Calculated properties

According to ωB97X-D3(BJ), the transition state of the gas-phase silylation Ir(Me-amd)(CO)2 + Si2H6 → Ir(SiH3)(CO)2 + SiH3N(C(CH3)(NCH3))(CH3) (singlet path, step 2 of 2; Me-amd: N,N'-dimethylacetamidinate) has a Ir-N distance (bond that the reaction breaks) of 2.12 Å, a Ir-N Mayer bond order (bond that the reaction breaks) of 0.53, a Si-Si distance (bond that the reaction breaks) of 3.54 Å, a Si-Si Mayer bond order (bond that the reaction breaks) of 0.03, a Ir-Si distance (bond that the reaction forms) of 2.43 Å and a Ir-Si Mayer bond order (bond that the reaction forms) of 0.80.